Within r²SCAN, Ni substituting for Pt in L12 CrPt3 [Pm-3m] (1 in 24) is found to have a substitution energy of 0.24 eV. Within SCAN+rVV10, As on the Mo site (AsMo) in α-MoTe2 (1 in 8) is found to have a substitution energy of 2.97 eV. Within HSE06, Ni on the Pt site (NiPt) in Ta4Pt [I4/m] (1 in 5) is found to have a substitution energy of 1.91 eV. In on the Cu site (InCu) in åkermanite-type Sr2CuSi2O7 (1 in 4) was studied in r²SCAN, where its substitution energy equals -1.90 eV. Within PET-OMAD-S (machine-learned potential), I substituting for Se (site 2 of 4) in 4Hc-TaSe2 [P63mc] (1 in 24) (remark: doubtful: it includes the strain energy of another functional's geometry) is found to have a substitution energy of 0.26 eV. Within LDA, Si on the As site (SiAs) (site 5 of 6) in Ga5BAs6 [P1] (1 in 24) (remark: doubtful: it includes the strain energy of another functional's geometry) is found to have a substitution energy of 0.66 eV. Within LDA, Ti on the Ga site (TiGa) in 2H delafossite CuGaO2 (1 in 8) (remark: doubtful: it includes the strain energy of another functional's geometry) is found to have a substitution energy of -1.97 eV. Within PBEsol, Ni on the Cu site (NiCu) in Sr3Cu2Zn2As4 [P-3m1] (1 in 6) is found to have a substitution energy of 0.06 eV.